At the r²SCAN level, MgY4Se7 [Cm] ([010] axis strained uniaxially by +3%) shows a static refractive index n(0) averaged over directions of 2.676. At the PBEsol level, ScAuO2 [R-3m] shows a static refractive index n(0) averaged over directions of 2.760. According to PBEsol, PbFCl-type BaFI has a static refractive index n(0) averaged over directions of 1.971 and an optical anisotropy Δn (n_e − n_o) of -0.049. According to r²SCAN, MgV2O6 [C2/m] (-3.6% uniaxial strain along [100], other dimensions held) has a static refractive index n(0) averaged over directions of 1.998. At the PBEsol level, hafnium germanate [Cmmm] shows a static refractive index n(0) averaged over directions of 2.165. At the PBEsol level, Mg2CdZnO4 [I-42m] shows a static refractive index n(0) averaged over directions of 2.049. According to PBEsol, MgAl2B2O7 [R32] has a static refractive index n(0) averaged over directions of 1.591 and an optical anisotropy Δn (n_e − n_o) of -0.081. At the PBEsol level, La5YO9 [P3m1] shows a static refractive index n(0) averaged over directions of 2.200 and an optical anisotropy Δn (n_e − n_o) of -0.022. At the PBEsol level, NaLiMgTe2 [P3m1] shows a static refractive index n(0) averaged over directions of 2.346. At the PBEsol level, CsLiSe [P-6m2] shows a static refractive index n(0) averaged over directions of 2.071 and an optical anisotropy Δn (n_e − n_o) of 0.126. According to PBEsol, CdB2GeO6 [R-3] has a static refractive index n(0) averaged over directions of 1.923 and an optical anisotropy Δn (n_e − n_o) of -0.139. According to PBEsol, CsLiZnTe2 [I-4m2] has a static refractive index n(0) averaged over directions of 2.510. At the PBEsol level, Cd2InAl3O8 [R-3m] shows a static refractive index n(0) averaged over directions of 2.040 and an optical anisotropy Δn (n_e − n_o) of 0.128. According to PBEsol, Ca2SSe [R-3m] (+0.75% (0001) biaxial strain) has a static refractive index n(0) averaged over directions of 2.350 and an optical anisotropy Δn (n_e − n_o) of -0.009. At the r²SCAN level, In2AlGaS4 [C2] shows a static refractive index n(0) averaged over directions of 2.453. According to PBEsol, Ga2SSe2 [I41md] has a static refractive index n(0) averaged over directions of 2.411.